Calculated properties

r²SCAN and r²SCAN+rVV10 gives ZnGa2Te3S (space group P1) (remark: signs depend on the cell's orientation) a Pockels coefficient (r43) of 0.94 pm/V, a Pockels coefficient (r31) of 0.84 pm/V, a Pockels coefficient (r53) of 0.71 pm/V, a Pockels coefficient (r42) of 0.62 pm/V, a Pockels coefficient (r32) of 0.55 pm/V and a Pockels coefficient (r61) of -0.54 pm/V.
r²SCAN + SOC predicts that AgAuTe4 (space group P2/c) (remark: The undoped crystal's own electrons and holes change the coefficient by 10 μV/K or more up to 10²⁰ per cm³ at 300 K, up to 10²⁰ at 600 K and up to 10²⁰ at 900 K, and the second set's often at heavier doping and lower temperature too. Those values, of which some even have their sign reversed, hang on the overlap, and on giving electrons and holes the same relaxation time. r2SCAN can close a real gap. HSE06 gives these bands a gap of 0.05 eV) has a undoped Seebeck coefficient (third, 300 K) of 21 μV/K, a undoped Seebeck coefficient (third, 600 K) of 20 μV/K and a undoped Seebeck coefficient (third, 900 K) of 20 μV/K.
r²SCAN+rVV10 gives brannerite-type magnesium metavanadate (600 K) a lattice thermal conductivity within one 100 nm grain (a) of 3.4 W/(m K), a lattice thermal conductivity within one 100 nm grain (b) of 5.8 W/(m K) and a lattice thermal conductivity within one 100 nm grain (c) of 2.3 W/(m K).
DFT-r2SCAN gives AgCu2SbSe4 (space group I-42m) a highest mode slope of 5.4 cm-1/GPa, a highest mode Gruneisen parameter of 1.50, a least Gruneisen parameter of modes from 50 cm-1 of -0.9 and a bulk modulus of 60 GPa.
DFT-r2SCAN predicts that RhNbO4 (space group I41md) (remark: signs depend on the cell's orientation) has an ions' part of the Pockels coefficient (r51) of -11.1 pm/V, an ions' part of the Pockels coefficient (r33) of -3.94 pm/V and an ions' part of the Pockels coefficient (r13) of 0.26 pm/V.
r²SCAN + SOC predicts that holes in Cd7ZnTe8 (space group F-43m) (remark: The undoped crystal's own electrons and holes change the coefficient by 10 μV/K or more up to 10¹⁸ per cm³ at 900 K, and the second set's often at heavier doping and lower temperature too. Those values hang on the gap, and on giving electrons and holes the same relaxation time. r2SCAN usually makes a gap too narrow. HSE06 gives these bands a gap of 1.32 eV) has a Seebeck coefficient at 300 K (doping 1e+18 per cm³) of 474 μV/K, a Seebeck coefficient at 300 K (doping 1e+19 per cm³) of 279 μV/K, a Seebeck coefficient at 300 K (doping 1e+20 per cm³) of 111 μV/K and a Seebeck coefficient at 300 K (doping 1e+21 per cm³) of 29 μV/K.
r²SCAN+rVV10 predicts that BaZn2As2 (space group Fddd) has a mean on site force constant (Ba) of 54 N/m, a mean on site force constant (Zn) of 81 N/m and a mean on site force constant (As) of 117 N/m.
r²SCAN+rVV10 and HSE06 predicts that CsFe2Se3 (space group Cmcm) has a strongest infrared line of 249 cm-1, a strongest infrared line's intensity of 330 km/mol, a total infrared intensity of 561 km/mol and a highest polar longitudinal frequency of 313 cm-1.
DFT-r2SCAN gives defect chalcopyrite ZnGa2Se4 (space group I-4) a rms displacement at 298 K (Zn, c) of 0.115 Å, a rms displacement at 298 K (Zn, perpendicular to c) of 0.110 Å, a rms displacement at 298 K (Ga, c) of 0.096 Å, a rms displacement at 298 K (Ga, perpendicular to c) of 0.101 Å, a rms displacement at 298 K (Se, c) of 0.098 Å and a rms displacement at 298 K (Se, perpendicular to c) of 0.098 Å.
r²SCAN+U predicts that CaZnCo2F8 (space group Cmmm) (300 K) has a lattice thermal conductivity of 4.0 W/(m K), an isotopically pure lattice thermal conductivity of 4.0 W/(m K), a lattice thermal conductivity in 100 nm grains of 3.3 W/(m K), a lattice thermal diffusivity of 1.4 mm²/s, an isochoric heat capacity of 2.84 MJ/(m³ K) and a heat capacity weighted anharmonic linewidth percent of frequency of 5.3.
r²SCAN + SOC gives hole-type charge carriers in La6MoO12 (space group R-3) (remark: The holes are so heavy that they may hop rather than move in bands, which the calculation assumes) a Seebeck coefficient at 900 K (doping 1e+18 per cm³) of 852 μV/K, a Seebeck coefficient at 900 K (doping 1e+19 per cm³) of 654 μV/K, a Seebeck coefficient at 900 K (doping 1e+20 per cm³) of 455 μV/K and a Seebeck coefficient at 900 K (doping 1e+21 per cm³) of 255 μV/K.
DFT-r2SCAN gives RhVO4 (space group I41md) a nearest neighbours (V–O) of 1.80 Å and a nearest neighbours (Rh–O) of 1.94 Å.